First-principles data

According to r2SCAN meta-GGA, a NiPt<sub>2</sub>Ti<sub>3</sub>Ge<sub>3</sub>(11-20) slab (P3m1) (4.1 Å film) has an ionisation energy of 4.31 eV.
At the r2SCAN+SOC level, Ag<sub>2</sub>RhMg<sub>3</sub> (P4/mmm) shows an average DOS within approximately ±0.2 eV of the Fermi level of 0.280 states/eV per atom.
At the r2SCAN+SOC level, zinc-site cadmium (CdZn) in ZnCs2Si (Cmcm) (sublattice concentration 1/8) shows a theoretical largest energy gap near the Fermi level of 0.729 eV and a theoretical HOMO-LUMO energy gap ΔE<sub>HL</sub> of 0.729 eV.
According to HSE06 hybrid DFT, NbTi<sub>4</sub>Ge<sub>3</sub> (I4/mcm) has an average DOS within approximately ±0.4 eV of the Fermi level of 0.540 states/eV per atom.